Calculated properties

Within HSE06, a monoclinic ZrS2(100) slab in No. 11 (9.6-Å-thick slab) is found to have a calculated VBM–CBM gap of 1.95 eV. Experimentally, bulk ZrS2 (P-3m1) has a band gap of 1.7 eV.
a tetragonal Ti2RuSi2(100) slab in No. 127 (6.1-Å-thick slab) was studied in N12, where its calculated VBM–CBM gap equals 0.00 eV.
monoclinic WSeTe in No. 12 was studied in HSE06+D3(BJ), where its calculated VBM–CBM gap equals 0.00 eV.
monoclinic Sr2AsPF2 in No. 6 was studied in r2SCAN+D3(BJ), where its calculated VBM–CBM gap equals 0.00 eV.
Within HSE06, a (110) thin film of Zr4NS (~8 Å thick ({100} of the parent tetragonal lattice), outermost S replaced by O) is found to have a calculated VBM–CBM gap of 0.00 eV.
Within PBEsol+DMFT, the (100) surface of SrLaCo in Cmcm (5.9 Å film) is found to have a calculated VBM–CBM gap of 0.00 eV.
Within HSE06, a (100) thin film of TaGa2Al (~11 Å thick ({110} of the parent tetragonal lattice), outermost Al replaced by In) is found to have a calculated VBM–CBM gap of 0.00 eV.
Within HSE06, SrCaMg4Ag2 in Pmm2 is found to have a calculated VBM–CBM gap of 0.00 eV.
rhombohedral AgInSeTe in No. 160 was studied in HSE06, where its calculated VBM–CBM gap equals 0.00 eV.
a monoclinic CaZnAs(001) slab in No. 12 (12.7-Å-thick slab) was studied in r2SCAN, where its calculated VBM–CBM gap equals 0.82 eV.
Within HSE06, tetragonal ordered SrSe0.8Te0.2 in No. 87 is found to have a calculated VBM–CBM gap of 2.92 eV.
Within HSE06, a tetragonal Pd4Au3Al(100) slab in No. 139 (10.2-Å-thick slab) is found to have a calculated VBM–CBM gap of 0.00 eV.